First-principles data

r²SCAN+rVV10 shifted to the HSE06 gap predicts that RbKPoSe$_4$ (space group Cm) has a calculated optical absorption onset relative to E$_g$ of 0.29 eV, a direct absorption onset at α = 10 μm⁻¹ of 2.18 eV, an absorption coefficient at 589 nm from direct transitions of 7.7 per μm and a theoretical maximum power conversion efficiency of a 0.5 μm thick solar cell from direct absorption of 21.3 %.